Computed values

Task: estimate the AM05 result for Y3Co2Sn4 in P-6.
Answer: density of states N(E) averaged over approximately EF ± 0.2 eV 0.356 states/eV per atom

Q: What does rev-vdW-DF2 give for Zr3Te4 in R-3m?
A: The density of states N(E) averaged over approximately EF ± 0.2 eV is 0.993 states/eV per atom.

Task: estimate the HSE06+D3(BJ) result for AgF2 in Cmce (biaxially strained by +1.5% in the (010) plane).
Answer: density of states N(E) averaged over approximately EF ± 0.2 eV 0.370 states/eV per atom, elastic strain energy 2.476 meV/atom and avg. in-plane stress (+ = tension) 1.874 GPa

Q: What does MN15-L give for Ge3Si4C3 in Cm (at 12 GPa) (remark: doubtful: the k-mesh, or the interpolation on it, may be too coarse)?
A: The density of states N(E) averaged over approximately EF ± 0.2 eV is 0.119 states/eV per atom.

Task: estimate the HISS result for YRh2GeP in I4mm.
Answer: density of states N(E) averaged over approximately EF ± 0.2 eV 0.289 states/eV per atom

Q: What does PBEsol give for L12 PtNi3 in Pm-3m?
A: The density of states N(E) averaged over approximately EF ± 0.2 eV is 1.577 states/eV per atom, the average Fermi velocity is 2.632 10⁵ m/s, the degree of spin polarisation around EF is -65.32 % and the largest local spin magnetic moment μ_spin is 0.747 μB.

Task: estimate the PBEsol result for Zr3O in R-3c (biaxially strained by +1% in the (11-20) plane).
Answer: density of states N(E) averaged over approximately EF ± 0.2 eV 0.452 states/eV per atom, elastic strain energy 2.252 meV/atom and avg. in-plane stress (+ = tension) 2.034 GPa

Q: What does PBEsol give for ZrWCSi in R3m?
A: The density of states N(E) averaged over approximately EF ± 0.2 eV is 0.405 states/eV per atom and the average Fermi velocity is 3.576 10⁵ m/s.

Q: What does HSE06 give for Pt7Cu in Fm-3m?
A: The density of states N(E) averaged over approximately EF ± 0.2 eV is 0.701 states/eV per atom.

Q: What does r2SCAN give for NiRu7 in P-6m2?
A: The density of states N(E) averaged over approximately EF ± 0.2 eV is 1.088 states/eV per atom.

Task: estimate the LDA result for Zr3NbFe2 in P4/mmm.
Answer: density of states N(E) averaged over approximately EF ± 0.2 eV 0.802 states/eV per atom

Q: What does r²SCAN+rVV10 give for W2RuPt2Si4 in P3m1?
A: The density of states N(E) averaged over approximately EF ± 0.2 eV is 0.385 states/eV per atom.